We ran PET-OMAD-S (machine-learned potential) on monoclinic ordered AlAs0.2Sb0.3P0.5 (Pm) and found that its polycrystalline shear modulus in the Voigt-Reuss-Hill approximation is 34.00 GPa, its VRH-averaged elastic modulus E is 87.46 GPa, its max. Γ phonon freq. (computed cell) is 432.2 1/cm and its ΔH_mix relative to Al5AsSb4 (R3m) and Al5AsP4 (R3m) is 32.81 meV per atom.
When In3AlGa2N6 (P31m) is calculated with PET-OMat-S (machine-learned potential), the polycrystalline shear modulus in the Voigt-Reuss-Hill approximation is 76.95 GPa, the VRH-averaged elastic modulus E is 194.8 GPa, the max. Γ phonon freq. (computed cell) is 675.8 1/cm, the ΔH_mix relative to InGaN2 (P3m1) and InAlN2 (P3m1) is -1.173 meV per atom, the ν_H is 0.266 and the empirical-model Hv is 11.62 GPa.
We ran MACE-MPA-0 (machine-learned potential) on rhombohedral Sc2AlBiO6 (R3) and found that its polycrystalline shear modulus in the Voigt-Reuss-Hill approximation is 69.97 GPa, its VRH-averaged elastic modulus E is 180.2 GPa, its C11 is 269.0 GPa, its C12 is 123.1 GPa, its C13 is 78.54 GPa and its C33 is 202.7 GPa.
When rhombohedral Ni2O3 (R-3c) is calculated with SevenNet-0 (machine-learned potential), the polycrystalline shear modulus in the Voigt-Reuss-Hill approximation is 28.35 GPa, the VRH-averaged elastic modulus E is 79.36 GPa, the C11 is 167.3 GPa, the C12 is 114.6 GPa, the C13 is 103.4 GPa and the C33 is 216.3 GPa.